PBE0-1/3 predicts that Pb3SrS4 [Pm-3m] (remark: doubtful: it includes the strain energy of another functional's geometry) has an alloy formation enthalpy from the Fm-3m parent compounds PbS and SrS of -16.28 meV per atom. RPA@r2SCAN gives PbSrS2 [P4/mmm] (remark: doubtful: it includes the strain energy of another functional's geometry) an alloy formation enthalpy from the Fm-3m parent compounds PbS and SrS of -4.818 meV per atom.